[rev-vdW-DF2//r2SCAN+rVV10] (111)-oriented Cu₂O with a clean surface, reaction Cu* + Ga(CH3)3(g) → [1 Ga in Cu's place, with 2 CH3 adsorbed]* + Cu(CH3)(g) at a top Cu atom (originally bonded to 1 O), 1.24 nm² cell (remark: not checked against measurements): conversion reaction energy = 0.09 eV